Computed values

| Compound | Symmetry | Functional | Remark | Result |
|---|---|---|---|---|
| SrMgInAl2 | Imm2 | r2SCAN meta-GGA | - | electronic DOS at the Fermi energy 0.25 per eV per atom |
| Tb3CuSiSe7 | P63 | r2SCAN shifted to the HSE06 gap | 4f levels left out | theoretical energy difference ΔE (absorption onset minus band gap) 0.50 eV; direct absorption onset at α = 10 μm⁻¹ 3.31 eV; 589 nm absorption coefficient due to k-conserving transitions 0.00 per μm; theoretical maximum power conversion efficiency of a 0.5 μm thick solar cell from direct absorption 6.0 % |
| CrRuSb6 | C2/m | r2SCAN+rVV10 | - | magnitude of the Cr spin magnetic moment with spin-orbit coupling 3.12 μ_B; total ms (with SOC) 3.25 μB per formula unit |
| C5H6Cl2HgI2N2 | P-1 | r2SCAN+rVV10 | - | Hg 5d orbital occupancy per atom 9.9; mercury 5d band centre (filled states only, valence band top at zero) -6.01 eV; C 2p orbital occupancy per atom 2.7; carbon 2p band centre (filled states only, valence band top at zero) -5.64 eV; N 2p orbital occupancy per atom 2.9; nitrogen 2p band centre (filled states only, valence band top at zero) -6.30 eV |
| Ta3Se8Br6 | P-1 | r2SCAN+rVV10 | - | density of states at the Fermi level with spin-orbit coupling 0.06 per eV per atom |
| Sc2HfNi3 | Cmmm | r2SCAN meta-GGA | - | R(450 nm) 38 %; R(550 nm) 36 %; R(633 nm) 37 %; R(650 nm) 38 % |
| ordered Sr1.5Ca1.5Zn2 | Amm2 | r2SCAN meta-GGA | - | Zn 3d orbital occupancy per atom 10; centre of gravity of the occupied Zn 3d states with respect to the Fermi energy -7.33 eV |
| La2MnAu3Ge4 | P-4m2 | r2SCAN meta-GGA | - | density of states at the Fermi level with spin-orbit coupling 0.28 per eV per atom |